compound; symmetry; system; theory; remark; result
θ-aluminum(III) oxide; C2/m; Va_O, on the O site with 3 Al neighbours at a mean 1.83 Å, net spin 1 μB at charge +1 and 0 μB at charge 0, in a metastable form at charge 0; HISS; "one charge is never the lowest (negative U); such values missed their lab check"; "classical (Franck-Condon) emission energy for radiative electron capture at charge +1 2.06 eV; vertical photoionization energy for electron emission from charge state 0 5.44 eV; vertical photoluminescence energy for hole capture at charge 0 2.40 eV; vertical hole photoionization energy of the defect in charge state +1 5.77 eV"
β-gallium sesquioxide; C2/m; N_O-Va_Ga pair, on the Ga site with 4 O neighbours at a mean 1.84 Å and the O site with 3 Ga neighbours at a mean 1.87 Å, net spin 1 μB at charge +1 and 2 μB at charge 0, in a metastable form at charge +1; HSE06; "it has rearranged away from the named sites; the same atoms are lower as another defect; one charge is never the lowest (negative U); the host also self-traps holes; such energies were too low in their lab check"; vertical photoluminescence energy for hole capture at charge 0 0.49 eV
zinc monoxide; -; Au_Zn, net spin 1 μB at charge +2 and 0 μB at charge +1; HISS; such values missed their lab check; "classical (Franck-Condon) emission energy for radiative electron capture at charge +2 2.20 eV; vertical hole photoionization energy of the defect in charge state +2 1.26 eV"
zinc-blende GaAs; F-43m; N on As's site next to a vacancy of As, net spin 0 μB at charge +3 and 1 μB at charge +2; r²SCAN; "one charge is never the lowest (negative U); one charge would lose its carrier to a band; such energies were too low in their lab check"; "classical (Franck-Condon) emission energy for radiative electron capture at charge +3 0.64 eV; vertical hole photoionization energy of the defect in charge state +3 0.31 eV"
zinc-blende GaP; F-43m; Os on Ga's site, net spin 0 μB at charge +1 and 1 μB at charge 0; DD-r2SCAN; such values missed their lab check; "classical (Franck-Condon) emission energy for radiative electron capture at charge +1 1.17 eV; vertical photoionization energy for electron emission from charge state 0 1.54 eV; vertical photoluminescence energy for hole capture at charge 0 0.81 eV; vertical hole photoionization energy of the defect in charge state +1 1.19 eV"
beta-trisilicon tetranitride; -; Ti_Si-H_i pair, net spin 0 μB at charge -1 and 1 μB at charge -2; HSE06; such energies were too low in their lab check; "classical (Franck-Condon) emission energy for radiative electron capture at charge -1 0.44 eV; vertical photoionization energy for electron emission from charge state -2 1.99 eV; vertical photoluminescence energy for hole capture at charge -2 3.78 eV; vertical hole photoionization energy of the defect in charge state -1 5.33 eV"
ordered Hf0.5Zr0.5O2; Pc; Si_Hf-Va_O pair, on the O site with 2 Hf + 2 Zr neighbours at a mean 2.19 Å, net spin 1 μB at charge +1 and 0 μB at charge 0, in a metastable form at charge 0; HSE06; "one charge is never the lowest (negative U); such energies were too low in their lab check"; "classical (Franck-Condon) emission energy for radiative electron capture at charge +1 0.57 eV; vertical photoionization energy for electron emission from charge state 0 2.31 eV"
4H-carborundum; P63mc; complex of a vanadium dopant on a Si site and a vacant Si site, on the hexagonal site of Si and the quasi-cubic site of Si, net spin 0 μB at charge +1 and 1 μB at charge 0, in a metastable form at charge +1; DD-r2SCAN; "the same atoms are lower as another defect; the spin is unsure; may be a broken-symmetry spin state; such values missed their lab check"; "classical (Franck-Condon) emission energy for radiative electron capture at charge +1 2.83 eV; vertical hole photoionization energy of the defect in charge state +1 0.67 eV"